With transition-state theory with Eckart tunneling on PBE0-D3(BJ)//ωB97X-D3(BJ), we obtain for the gas-phase reaction Al(CH3)3 + HOSiH2OSiH2OH → Al(OSiH2OSiH2OH)(CH3)2 + CH4 (second reactant: a molecular model of a pair of neighbouring silanols; surface modeled: silica) (remark: not checked against measurements; a proton relay through the neighboring OH wasn't searched, and can be far lower; overstated, as the saddle lies below the reactants) a log10 of the rate constant in cm³ molecule⁻¹ s⁻¹ (100 °C, high-pressure limit) of -11.8, a log10 of the rate constant in cm³ molecule⁻¹ s⁻¹ (200 °C, high-pressure limit) of -12.7, a log10 of the rate constant in cm³ molecule⁻¹ s⁻¹ (300 °C, high-pressure limit) of -13.2 and a log10 of the rate constant in cm³ molecule⁻¹ s⁻¹ (400 °C, high-pressure limit) of -13.5.
With DD-PBE0 + transition-state theory with r2SCAN prefactors, we obtain for interstitial H in amorphous In-Ga oxide (In:Ga = 2:1) (180-atom sample no. 2) (remark: a learned potential made the glass; the activation energy is too high, to judge by measurements) a log10 of the defect's diffusivity in cm²/s (charge +1, at 100 °C) of -16.9, a log10 of the defect's diffusivity in cm²/s (charge +1, at 200 °C) of -13.6, a log10 of the defect's diffusivity in cm²/s (charge +1, at 300 °C) of -11.5 and a log10 of the defect's diffusivity in cm²/s (charge +1, at 400 °C) of -10.1.
With PBE0-D3(BJ)//ωB97X-D3(BJ), we obtain for the gas-phase reaction MoO2Br2 + Si(OCH3)(OSiH3)3 → MoO(OSi(OSiH3)3)(CH3O)Br2 (second reactant: a molecular model of a methoxy group; surface modeled: silica) (remark: not checked against measurements; part of the path wasn't followed, so the barrier may be higher) a transition-state enthalpy at 298 K (relative to the separated reactants, singlet path) of 31.3 kJ/mol.
With r2SCAN+rVV10, we obtain for the reaction Zr* + 4 F* + Si(CH3)3(OCH3)(g) → Zr vacancy + ZrF3(OCH3)(g) + SiF(CH3)3(g) at a top Zr atom (originally bonded to already come out onto the surface, 6.4 Å from its site, and has 6 F) on F-covered monoclinic ZrO2(-111), 18.0 F atoms/nm² (on a reconstructed surface, cell area 1.33 nm²) (remark: this method missed its lab check on which materials etch; the surface has many rebuilt forms, and lower ones may exist; the surface is metastable, as it has a lower form) an overall reaction energy per atom removed of 2.36 eV.
Calculations on gold on the aluminum site (Au_Al) in ordered In0.125Al0.875N (Cm) (alloy with ordered site occupancy, 4b crystallographic site with 4 adjacent nitrogen atoms, 1.90 Å away on average) with DD-RSH-CAM (remark: a lower state may be missing) yield a zero phonon line (electron capture at charge 0) of 3.07 eV, a relaxation energy (electron capture at charge 0) of 0.51 eV, a mean phonon energy (electron capture at charge 0) of 71 meV, a lower bound on the Huang Rhys factor (electron capture at charge 0) of 7.1, a classical barrier to nonradiative capture (electron capture at charge 0) of 3.23 eV and an emission peak if radiative (electron capture at charge 0) of 2.56 eV.
With ωB97M(2)//PBE0-D3(BJ), we obtain for the gas-phase reaction Hf(NMe2)4(thf) → Hf(NMe2)4 + THF (thf: tetrahydrofuran) (remark: not checked against measurements) a bond dissociation enthalpy at 298 K of 55.0 kJ/mol.
Calculations on an isolated pair of neutral F and Pt atoms (lowest electronic state found, relative to the separate atoms) with scalar-relativistic r2SCAN (remark: not checked against measurements) yield an interaction energy (0.6 Å apart) of 565.9 eV and an interaction energy (0.7 Å apart) of 318.0 eV.
Calculations on the first transition state in the aqueous cleavage of the Si-F bond of Si(OH)3-F by water (3 further explicit waters, in pure water, associative path; at this point: Si-O forms and 2 H transfers) with ωB97M-V/SMD//B3LYP-D4 yield a Si-F Wiberg bond order (bond to the leaving group) of 0.48, an intrinsic atomic orbital charge on the central Si of 1.92 e, an intrinsic atomic orbital charge on the leaving F of -0.67 e and a Si-O Wiberg bond order (forming bond) of 0.53.
With rev-vdW-DF2, we obtain for an atomic O adlayer on the Si-terminated ZrSi2(021) surface (c < a < b) (surface cell area 0.92 nm²) (remark: the surface itself rearranges; lies above a mixture of thinner and denser layers in rev-vdW-DF2) a work function (6.6 per nm²) of 4.93 eV, a mean Bader charge per adsorbate (6.6 per nm²) of -1.52 e, a work function (8.7 per nm²) of 5.51 eV, a mean Bader charge per adsorbate (8.7 per nm²) of -1.47 e, a work function (10.9 per nm²) of 5.66 eV and a mean Bader charge per adsorbate (10.9 per nm²) of -1.49 e.
Calculations on CrB-type ScSi (Cmcm) with DFT (r2SCAN) (remark: not checked against measurements) yield a share of the Fermi surface area (open sheets) of 100 %.
With ωB97M-V//ωB97X-D3(BJ), we obtain for the gas-phase ion-pair formation e⁻ + BCl2(OtBu) → BCl2⁻ + OtBu⁺ (rearranged) + e⁻ (remark: not checked against measurements) a thermochemical threshold energy at 0 K of 10.29 eV.
With rev-vdW-DF2//r2SCAN+rVV10, we obtain for the reaction Mo(CO)6 → Mo(CO)5* + CO at a full inhibitor layer of methanesulfonic acid (bound by MeSO3H + OH* → CH3SO3* + H2O; 3.6 per nm²), less one molecule per cell, on amorphous Al2O3 with 7.2 OH per nm² (1.11 nm² cell) (remark: not checked against measurements; one patch of a glass that a learned potential made; the slab has a lower form) a reaction energy (from the separated reactants to the adsorbed products) of 1.44 eV and a reaction energy (from the separated reactants to the separated products) of 1.48 eV.